1. Cl_O in low-density a-InGaZnO4 (5.53 g/cm³), at an O site originally bonded to Ga at 1.87 Å, In at 2.11 Å, In at 2.24 Å, In at 2.42 Å: DD-PBE0 (remark: a learned potential made the glass; not checked against measurements; one site in one model; includes a lasting rearrangement of the glass) Fermi level, counted upwards from the conduction band minimum, at which the ion takes two electrons and parts into a neutral O vacancy and a distant ion (charge +1) -0.21 eV
2. HF2⁻-mediated Si–O bond scission in the SiO2 model cluster SiF3-OSiH3 in water, 6 further explicit waters, etchant at 1 mol/L, associative path: r2SCAN-D4/SMD//B3LYP-D4 (remark: this method missed its lab check) ΔG of the reactant complex vs. separated reactants (25 °C) 21.9 kJ mol⁻¹, relative Gibbs energy of TS1 (Si-F bond forming and H transfer, 25 °C, separated reactants taken as zero) 31.5 kJ mol⁻¹, free energy of intermediate 1 (adduct) at 25 °C with respect to the separated reactants -22.4 kJ mol⁻¹, ΔG‡ of TS2 (Si–F bond making with H transfer, 25 °C) measured from the separated reactants -6.3 kJ mol⁻¹, ΔG of the second intermediate vs. separated reactants (adduct, 25 °C) -37.0 kJ mol⁻¹, G_rel of the 3rd intermediate (adduct, T = 25 °C, zero at isolated reactants) -41.3 kJ mol⁻¹
3. vacancy-containing HfO2, antipolar o-phase (Pbca), 1.56% of O lattice sites unoccupied without compensation, clamped to the polar phase's (001) plane at 0% biaxial strain, in its own lowest orientation, Hf32O63 cell: HSE06 on r2SCAN+rVV10 geometries (remark: not checked against measurements) highest occupied state relative to that of the polar Pca2_1 film (anion alignment) -0.02 eV, conduction-band offset relative to the polar Pca21 film (anion-aligned) 0.00 eV
4. monoclinic HfO2(010) between molybdenum(110) electrodes, O atom (bonded to 1 Al at 1.93 Å, 2 Hf at 2.10 to 2.16 Å and 1 Mo at 2.33 Å; bonded to the added Al; 1.6 Å into the monoclinic HfO2(010) from the electrode's outer plane) at Al on Mo's site (in the electrode's outer plane) in a stack: LAK ΔSCF on r2SCAN geometries (remark: atoms' shifts narrowly missed their lab check; one small model of the interface; the shift's zero is unsure by a few tenths of an eV) O 1s binding energy shift referenced to the average in defect-free monoclinic HfO2(010) at 3–5.5 Å from the metal -0.21 eV